Si3N4/GaN system (polar GaN orientations), N atom (bonded to 4 Ga at 1.94 to 2.08 Å; 3.1 Å from the defect's centre; 6.0 Å into the GaN from the interface at the N face (000-1) of GaN) at an N vacancy (charge -1; 6.0 Å into the GaN from the interface at the N face (000-1) of GaN) in a stack
functional: HSE06 ΔSCF
remark: atoms' shifts narrowly missed their lab check; one small model of the interface
N 1s BE shift (reference: mean line position inside defect-free GaN): -0.46 eV

amorphous ternary oxide containing indium and zinc in a mole ratio of 5 to 1, In atom (bonded to 5 O and 1 H; to 6 O without the defect; 2.04 Å from the defect) at an O vacancy holding two H (charge 0; as two H on metals; the missing O was bonded to 2 In and 1 Zn; nearest metals Zn at 2.0 Å, In at 2.2 Å, In at 2.5 Å, Zn at 2.7 Å and In at 3.5 Å)
functional: LAK on r²SCAN geometries
remark: such values missed their lab check, which had only other elements; a learned potential made the glass; includes a lasting rearrangement of the glass
quadrupole coupling constant C_Q of ¹¹⁵In: -118 MHz

Si-H oxidation in SiH2(NH2)-H by aqueous HO2⁻ (H-rich nitride or polysilazane cluster model), 3 more waters included explicitly, 1 mol dm⁻³ etchant, oxidation proceeds stepwise
functional: r²SCAN-D4/SMD//B3LYP-D4
remark: this method missed its lab check
Gibbs energy of the fourth transition state relative to the separated reactants (H-O forms, Si-H breaks and O-O breaks, 25 °C): 2.2 kJ/mol
Gibbs free energy of the product complex relative to the separated reactants at 25 °C: -440.7 kJ mol⁻¹

rhenium interstitial in amorphous Cu50Zr50, largest-void insertion with ionic relaxation, mean of the per-site values
functional: DFT-r2SCAN
remark: not checked against measurements; a learned potential made the glass
solution energy relative to bulk Re: 0.22 eV
transition-state solution energy for the easiest hop, relative to bulk rhenium: 1.04 eV

Pt(111) (clean surface), ordered monolayer of the phosphonic acid C4H11O3P (R-PO(OH)2 → RPO3H* + ½ H2, R = butyl), 3.75 × 10¹⁴ molecules/cm², 1 per cell
functional: rev-vdW-DF2
remark: this kind of calculation missed its lab check
molecular layer thickness, taken as the vertical distance from the uncoated surface's top atom to the layer's top atom, H not counted: 6.2 angstrom

adsorbate-free Ta (110) facet, surface Ta atom (bonded to 10 Ta, and to Si of the adsorbate; level with the adsorbate-free surface's top heavy atom) beside the adsorbed product of the step SiH2Cl2 → SiH2Cl* + Cl*, at a coverage of 0.81/nm²
functional: PBEsol ΔSCF on r²SCAN+rVV10 geometries
remark: its lab check passed, but had no case like this; the product may have lower forms
Ta 4f7/2 core-level binding energy relative to EF (calibrated against one experimental peak): 21.84 eV
tantalum 4f7/2 core-electron binding energy shift (ΔCEBE) from the same level in the substrate: 0.27 eV

bare Si0.5Ge0.5(100) in the p(2×2) buckled-dimer reconstruction, Si atom (bonded to 2 H and 2 I) of intact adsorbed SiH2I2, at a coverage of 0.82/nm²
functional: r²SCAN+rVV10
remark: one random arrangement of the alloy; at best metastable, as a reacted form is lower
distance from Si to its nearest bonded H neighbour: 1.47 angstrom
largest bond length d(Si–H): 1.48 angstrom
distance from Si to its nearest bonded I neighbour: 2.43 angstrom
largest bond length d(Si–I): 2.51 angstrom
height above the topmost non-hydrogen atom of the adsorbate-free surface: 2.1 angstrom

N dangling bond (backed by two Si and one Ga) near the interface of Si3N4 on the polar faces of Al0.25Ga0.75N, 1.5 Å into the amorphous Si3N4 from interface 1, the metal face, (0001), of Al0.25Ga0.75N against Si3N4, total charge 0, reaction: N-H + H′2 → N-H′ + HH′
functional: DFT-r2SCAN
remark: one path at one site in one model; not checked against measurements
ΔE‡ (forward): 1.48 eV
activation energy for the reverse reaction, Ea,r: 1.48 eV
reaction energy (negative = exothermic): 0.00 eV

tantalum mononitride (space group P-62m, No. 189), P trapped at a vacancy of Ta, minimum-energy site among the crystallographically distinct Ta positions
functional: DFT-r2SCAN
remark: not checked against measurements; the small cell strains the interstitial, raising its energy; includes the vacancy's move to another kind of site
log10 of the vacancy-to-host-atom ratio at which half of the phosphorus is trapped at 100 °C: -49.0
log10 of the vacancy-to-host-atom ratio at which half of the phosphorus is trapped at 400 °C: -27.2
log10 of the vacancy-to-host-atom ratio at which half of the phosphorus is trapped at 800 °C: -17.0

trimolybdenum silicide (space group Pm-3n, No. 223), Sn_Mo, Δμi ≤ 0 and vacancy E_f ≥ 0 as the only bounds on the rich limits, no limits from other compounds
functional: PBEsol on r²SCAN geometries
remark: not checked against measurements
solution energy of Sn under Mo-rich conditions, relative to bulk Sn: 3.23 eV
solution energy of Sn under Si-rich conditions, relative to bulk Sn: 2.74 eV

3-layer stack of α-In2Se3-type In2S3 (fourfold side up) in AcBbA BaCcB CbAaC stacking, stacking sequence read from the bottom up, capital letters denote anions
functional: DFT (LDA)
remark: not checked against measurements; rough, as the gap is nearly or fully closed
interlayer distance between the facing atomic planes of layers 1 and 2 from the bottom: 2.831 angstrom
interlayer distance between the facing atomic planes of layers 2 and 3 from the bottom: 2.833 angstrom

EtOH adsorbed on fluorinated anatase TiO2(001), with 4.7 terminal F per nm², coverage 0.78 per nm², intact
functional: r²SCAN+rVV10
remark: the real surface's reconstruction is left out
Bader charge on the adsorbate (net, positive for electron loss): 0.13 e
vacuum-level change caused by the adsorbate: -1.02 eV

Ti(0001) (clean surface), ordered monolayer of the carboxylic acid C7H6O2 (R-COOH → RCOO* + ½ H2, R = phenyl), 3.85 × 10¹⁴ molecules/cm², 2 per cell
functional: optB88-vdW on rev-vdW-DF2 geometries
remark: this kind of calculation missed its lab check; r2SCAN+rVV10's magnetism here may be an artefact; such changes were mostly too negative; noisy by about 0.05 eV; a carboxylate has bent over, and binds through its carbon too; without spin, though the layer may be magnetic
ΔΦ: -1.33 eV

reaction Rh(acac)(cod)* → Rh(CH3C(O)CHC(CH2)O)(cod)* + H* on Rh(211) precovered with 7.3 CO per nm², 1.78 nm² cell, acac: acetylacetonate, cod: 1,5-cyclooctadiene
functional: RPBE//rev-vdW-DF2
remark: the barrier may be too high, as the path starts above the reactants' lowest state; the reactant is unbound in this method, so this means little
barrier height from the adsorbed reactant to the transition state: 1.43 eV

the gas-phase ligand exchange NbH2Cl3 + SiH4 → NbH3Cl2 + SiH3Cl
functional: PBE0-D3(BJ)//ωB97X-D3(BJ)
remark: not checked against measurements
enthalpy change of the reaction at 298 K: 44.4 kJ mol⁻¹

amorphous HfO2 surface with F at an areal density of 6.7 atoms/nm², surface Hf atom (bonded to 5 O and F; 4.0 Å below the adsorbate-free surface's top heavy atom) beside reacted SiCl4 (split into Cl3Si (on O) and Cl (on Hf)), at a coverage of 0.84/nm²
functional: HSE06 ΔSCF on r²SCAN+rVV10 geometries
remark: its lab check passed, but had no case like this; one small patch, and a learned potential made the glass; the surface is metastable, as it has a lower form; other products may be lower; less sure for a transition metal in a compound
hafnium 4f7/2 core-electron binding energy shift (ΔCEBE) from the same level in the substrate: 0.69 eV

a single Hf adatom at a close-packed step of Cu(100)
functional: r²SCAN+rVV10
remark: this method missed its lab check on metal adatoms; one such structure, met by chance
adsorption energy from the isolated gas-phase atom, surface-incorporated or rearranged configuration: -5.884 eV

exchange reaction MoCl5(g) + Al(N(CH3)2)3(g) → Mo(N(CH3)2)Cl4(g) + Al(N(CH3)2)2Cl(g)
functional: transition-state theory with Eckart tunneling on r²SCAN-D4//ωB97X-D3(BJ)
remark: not checked against measurements; in ωB97M-V at 300 °C it's limited by collisions, so only an upper bound; overstated, as the saddle lies below the reactants
common logarithm of the high-pressure limiting rate coefficient in cm³ molecule⁻¹ s⁻¹ at 100 °C: -9.7
common logarithm of the high-pressure limiting rate coefficient in cm³ molecule⁻¹ s⁻¹ at 200 °C: -9.6
common logarithm of the high-pressure limiting rate coefficient in cm³ molecule⁻¹ s⁻¹ at 300 °C: -9.6
common logarithm of the high-pressure limiting rate coefficient in cm³ molecule⁻¹ s⁻¹ at 400 °C: -9.5

polar orthorhombic (Pca21) HfO2 with Sr on 3.12% of the cation sites and compensating vacancies on 1.56% of the O sites, (001)-oriented film at +2% epitaxial strain, biaxial, one Hf31SrO63 special quasirandom structure, uniform switching in which polar layers become spacers and vice versa
functional: DFT-r2SCAN
remark: not checked against measurements
ferroelectric switching barrier: 14.0 meV per formula unit
energy difference between the reversed and initial states at fixed dopant positions: 11.4 meV per formula unit
ferroelectric polarization Ps along c, half of the total reversal 2P_s: 39.3 μC/cm2

clean monoclinic ZrO2(001), ordered monolayer of the thiol C8H18S (R-SH → RS* + H*, R = octyl, H* on a surface anion)
functional: optB88-vdW on rev-vdW-DF2 geometries
remark: this kind of calculation missed its lab check; at one density or more, includes a rearrangement of the surface
preferred areal density based on per-molecule energy (2.48 versus 3.73): 3.73 molecules/nm²

ScAl7N8 (space group Cm), B on N's site, an ordered alloy, on the 2a site with 4 Al neighbours at a mean 1.94 Å
functional: DD-RSH-CAM
closest boron–nitrogen distance, charge state +6: 1.45 angstrom
Δr(B) from the lattice site, q = +6: 2.31 angstrom
closest boron–nitrogen distance, charge state +5: 1.46 angstrom
Δr(B) from the lattice site, q = +5: 2.28 angstrom
Δr(B) from the lattice site, q = +4: 2.23 angstrom

reaction Hf(CH3)Cp2* → HfCp2* + CH3* on Hf/N-terminated HfN(100)
functional: rev-vdW-DF2
remark: this method puts whole depositions too far uphill
reaction energy at infinite separation of the adsorbed species: -0.15 eV

clean strained-Si (001) surface (2×1, +3.0% in-plane strain), reaction In (second layer) + Si (top layer) → In (top layer) + Si (second layer) (direct exchange between the top two layers; the two bonded atoms swap places directly, with no adatom or vacancy to help), in-plane supercell area 2.51 nm²
functional: rev-vdW-DF2//r²SCAN+rVV10
remark: not checked against measurements; a bare dimer is flat rather than buckled in some state; its electronic state is in doubt; on this stretched face a flat dimer may be lower
reaction energy: -0.69 eV

breaking of the Zr-O bond in a cluster model of ZrO2, ZrF3-OZr(OH)3, by aqueous H2O2 along a pathway that preserves the latter's O-O bond, 3 additional explicit waters, etchant concentration 1 mol/L, via initial coordination of the entering group to the metal
functional: LC-ωPBE-D3(BJ)/SMD//B3LYP-D4
remark: this method missed its lab check; the change with temperature is unreliable; the metal has fewer neighbors than in many solids, so may react far more easily than its film; the metal may hold too few waters; ωB97M-V's barriers on metals are below measured ones; forms with a further bridge, which can be much lower, were left out
per-bond log10 TST rate (rate in s⁻¹) for 1 M etchant at T = 80 °C: 4.7

layered hexagonal (held flat) ZnO with Li on 16.7% of the cation sites and Y on 16.7% of the cation sites, stress-free, one quasi-random Zn32Li8Y8O48 cell
functional: DFT-r2SCAN
remark: not checked against measurements
energy difference from the wurtzite phase, E − E_wurtzite: 65.3 meV per formula unit

Al(111) (clean surface), ordered monolayer of the thiol C18H38S (R-SH → RS* + ½ H2, R = octadecyl), 4.15 × 10¹⁴ molecules/cm², 2 per cell
functional: r²SCAN+rVV10 on rev-vdW-DF2 geometries
remark: this kind of calculation missed its lab check; such changes were mostly too negative; a thicker slab binds a little more weakly
ΔΦ: -1.05 eV

cadmium telluride, As_Cd
functional: r²SCAN+rVV10
closest arsenic–tellurium distance, charge state 0: 2.76 angstrom
Δr(As) from the lattice site, q = 0: 0.77 angstrom

gaseous Ir(CH3S)F5
functional: PBE0-D3(BJ)//ωB97X-D3(BJ)
remark: spin-contaminated; a ground state's spin is unsure; strong spin-orbit coupling is left out
energy of the quartet relative to the doublet: -9.7 kJ/mol

N in a subsurface interstice of the Mo/Si-terminated tetragonal MoSi2(110) slab, most stable subsurface site at depths of 2.15 to 4.3 Å, 1.9 N per nm²
functional: rev-vdW-DF2
largest shift in a host atom's position: 0.56 angstrom
deformation energy E_def of the host lattice: 2.01 eV

SiC (space group P63mc), O on Si's site at the single Shockley stacking fault (3,1) on (0001), 4H polytype, Zhdanov numbers counted towards the Si face, charge 0
functional: r²SCAN (VASP)
remark: not checked against measurements
E_seg (site nearest the SF plane vs. bulk h site, negative = bound): 0.012 eV
segregation energy at the most stable site near the fault (relative to the bulk hexagonal site, negative if bound): -0.013 eV

β-Si3N4(0001) with 6.0 NH2 and 6.0 NH per nm², reaction N-H* + SiBr4 → N-SiBr3* + HBr (first ligand exchange), 1.50 nm² cell
functional: RPBE//r²SCAN+rVV10
remark: r2SCAN+rVV10 missed its lab check on barriers; includes a rearrangement after desorption
largest energy rise from any state to any later state along the reaction coordinate, including product desorption: 1.29 eV

−1.5% in-plane-strained GaN(10-10) with no spectator adsorbates, reaction CH3* + H* → CH4(g) (recombinative desorption) at two bonded surface atoms (Ga-CH3 and N-H), in-plane supercell area 1.28 nm²
functional: transition-state theory on rev-vdW-DF2//r²SCAN+rVV10
remark: r2SCAN+rVV10 missed its lab check on barriers
log10 of the rate constant in s⁻¹ at 700 °C: 1.6
log10 of the rate constant in s⁻¹ at 900 °C: 3.6
log10 of the rate constant in s⁻¹ at 1100 °C: 5.0